Calculated properties

Crystal; Space group; Case; Theory; Remark; Result
tetragonal TaRu; -; [001] axis strained uniaxially by +1.5%; HSE06; -; "D(E) averaged from about 0.2 eV below to about 0.2 eV above E_F 0.625 states/eV per atom; average electron speed at the Fermi level 7.469 10⁵ m/s"
VGaS2; No. 166; -; r2SCAN; -; enthalpy of formation -0.72 eV atom⁻¹
CrMoSi3C5; No. 160; -; PBEsol; -; "mass per unit volume 4.429 g/cm3; mean nearest-neighbour distance 1.904 Å; lattice parameter along the a axis 3.096 Å; length of lattice vector c 39.60 Å; mean Cr-site bond distance (CN = 4) 1.932 Å"
La2FeAlO6; C2/m; +3% biaxial strain in the (001) plane, other dimensions held; r2SCAN; -; "mean nearest-neighbour distance 2.048 Å; shortest center-to-vertex distance in the La coordination polyhedron 2.411 Å; maximum first-shell bond length around lanthanum 2.570 Å"
LaAuZn2Si; No. 44; +2.4% [100] uniaxial strain, lateral dimensions fixed; r2SCAN; -; "D(E) averaged from about 0.2 eV below to about 0.2 eV above E_F 0.345 states/eV per atom; strain energy 5.055 meV atom⁻¹; uniaxial stress (tension positive) 3.536 GPa"
Ca3HgO; Pm-3m; on the lattice of Ca3ZnO; r2SCAN; doubtful; "shear sound speed (polycrystalline) 2.665 km s⁻¹; Debye temperature derived from elastic moduli 313.3 K"
Co9B2Ge4; I-42m; -; BEEF-vdW; -; "D(E) averaged from about 0.4 eV below to about 0.4 eV above E_F 0.818 states/eV per atom; spin polarization near the Fermi level -28.48 %; largest atomic spin magnetic moment 0.657 μB"
Mn3FeAl4; P4/mmm; -; PBEsol; -; magnetization M 0.75 μB per atom
Hf3GeO8; No. 121; -; r2SCAN; -; incompressibility 230 GPa
SrAuAl; No. 62; -; MACE-MPA-0 (machine-learned potential); without LO-TO splitting; highest Γ-point phonon frequency 217 cm-1
Nb4Mo2Si3Ge; No. 74; -; HSE06; doubtful: it includes the strain energy of another functional's geometry; enthalpy of formation -0.57 eV atom⁻¹
BaSrCaFeO6; P42/mmc; -; SOGGA; -; magnetization M 0.40 μB per atom
Ag2FeCuP2O8; No. 81; -; HSE06; doubtful: it relaxed to a cell whose proportions differ from the given one's by over 8%; calculated energy band gap 1.51 eV
CrPt2; No. 139; -; SevenNet-0 (machine-learned potential); -; enthalpy of formation -0.28 eV atom⁻¹
MgZnPb2P4O16; No. 12; -; SevenNet-0 (machine-learned potential); -; incompressibility 59 GPa
HfCdMg2; P4/mmm; -; PBEsol; -; "mass per unit volume 6.896 g/cm3; mean nearest-neighbour distance 3.016 Å; lattice parameter along the a axis 4.265 Å; length of lattice vector c 4.493 Å; mean Hf-site bond distance (CN = 12) 3.071 Å"